| compound | system | functional | remark | result |
|---|---|---|---|---|
| OH-terminated α-cristobalite SiO2(101), 4.9 single SiOH/nm² | reaction O-H* + AlMe3 → O-AlMe2* + CH4 (first ligand exchange), lateral cell area of 1.63 nm² | transition-state theory on HSE06-D3(BJ)//r²SCAN+rVV10 | r2SCAN+rVV10 missed its lab check on barriers | log10 of the rate of crossing the barrier in s⁻¹ (from the gas at 1 Torr, per free site, 400 °C) 4.2; log10 of the rate constant of crossing the barrier in s⁻¹ (from the adsorbed state, 100 °C) 7.5; log10 of the rate constant of crossing the barrier in s⁻¹ (from the adsorbed state, 200 °C) 8.7; log10 of the rate constant of crossing the barrier in s⁻¹ (from the adsorbed state, 300 °C) 9.4; log10 of the rate constant of crossing the barrier in s⁻¹ (from the adsorbed state, 400 °C) 10.0 |
| Si(001)-(2×1) with SB steps having rebonded edges and H passivation away from the reaction site | reaction SiHCl3(g) → SiHCl2* + Cl* (dissociative adsorption) at the two atoms of the upper terrace's last dimer (bare Si and bare Si), lateral cell area of 4.73 nm² | transition-state theory on HSE06-D3(BJ)//r²SCAN+rVV10 with a ωB97M-V cluster correction | r2SCAN+rVV10 missed its lab check on barriers; a bare dimer is flat rather than buckled in some state | log10 of the rate of crossing the barrier in s⁻¹ (from the gas at 1 Torr, per free site, 400 °C) 2.2; log10 of the rate of crossing the barrier in s⁻¹ (from the gas at 1 Torr, per free site, 600 °C) 2.1; log10 of the rate of crossing the barrier in s⁻¹ (from the gas at 1 Torr, per free site, 800 °C) 2.0; log10 of the rate of crossing the barrier in s⁻¹ (from the gas at 1 Torr, per free site, 1000 °C) 2.0 |
| clean Si(001) 2×1 surface terminated by two atomic layers of Ge | reaction AsH3(g) → AsH2* + H* (dissociative adsorption) at the two atoms of one dimer (bare Ge and bare Ge), lateral cell area of 2.36 nm² | transition-state theory on RPBE//r²SCAN+rVV10 | r2SCAN+rVV10 missed its lab check on barriers | log10 of the rate of crossing the barrier in s⁻¹ (from the gas at 1 Torr, per free site, 400 °C) -2.5; log10 of the rate of crossing the barrier in s⁻¹ (from the gas at 1 Torr, per free site, 600 °C) -1.3; log10 of the rate of crossing the barrier in s⁻¹ (from the gas at 1 Torr, per free site, 800 °C) -0.5; log10 of the rate of crossing the barrier in s⁻¹ (from the gas at 1 Torr, per free site, 1000 °C) 0.0 |